Computed values

When trigonal Sr3Al3Si2NbO14 (P321) is calculated with r2SCAN, the bulk modulus is 107 GPa.
We ran PBEsol on LaRhGa4Si2 (P4/mmm) (on the lattice of LaRhAl4Si2) and found that its bulk modulus is 103 GPa.